First-principles data

La12Sn3Al [P4/mmm, No. 123] | DFT (PBEsol) | B_0: 47 GPa
LaCu4Sn2 [I4/mcm] | PET-OMat-S (machine-learned potential) | average volume per atom: 18.5 Å3/atom
MgBeCd4S6 [Cm, No. 8], using the MgBeHg4S6 cell parameters | DFT (PBEsol) | electron effective mass: 0.19 m₀
Co3NiCu2 [Amm2] | hybrid DFT (HSE06) | D(E) averaged from about 0.2 eV below to about 0.2 eV above E_F: 0.310 states/eV per atom | spin polarization around the Fermi energy: -33.89 % | largest local spin magnetic moment μ_spin: 2.160 Bohr magnetons